GaPb2Sb(211) surface (I-42d, tetragonal) was studied in DFT-PBEsol, where its surface energy equals 0.38 J/m^2.